Calculated properties

DFT-r2SCAN predicts that an O atom (bonded to 2 In and 1 Ga; 2.98 Å from the defect) at interstitial H (charge -1; as H on metal; nearest metals Zn at 1.6 Å, In at 1.8 Å, Zn at 3.0 Å, Ga at 3.2 Å and In at 3.3 Å) in amorphous InGaZnO4 (cooled at 270 K/ps) (remark: such values missed their lab check; a learned potential made the glass; usually not the lowest form at this charge; includes a lasting rearrangement of the glass) has a quadrupole coupling C_Q of ¹⁷O of 4.80 MHz and a field-gradient asymmetry η of 0.40.